Calculated properties

BiSbGe₂O₇ in C2
functional: GGA-PBEsol
conduction-band effective mass: 0.48 m_e